Simulation summary

crystal; method; remark; reaction energy (each species adsorbed separately) [eV]
elementary step Al(CH3)3Cl* + * → Al(CH3)2Cl* + CH3* on Rh(211); optB88-vdW//rev-vdW-DF2; "this method puts whole depositions too far uphill; a pose with a barely broken bond is lower"; -1.56
elementary step SiH3OH* + * → SiH3* + OH* on Mo(110); RPBE//rev-vdW-DF2; not checked against measurements; -0.07